{"compound": "rutile tin dioxide", "space_group": "P4_2/mnm", "method": "r2SCAN", "ΔE relative to Fd-3m [meV/atom]": -269.8}
{"compound": "hafnium disulfide", "space_group": "P6_3/mmc", "method": "HSEsol", "remark": "doubtful: it includes the strain energy of another functional's geometry", "ΔE relative to Fd-3m [meV/atom]": 223.3}
{"compound": "In3S4", "space_group": "C2/m", "method": "revTPSS", "remark": "doubtful: it includes the strain energy of another functional's geometry", "ΔE relative to Fd-3m [meV/atom]": -15.15}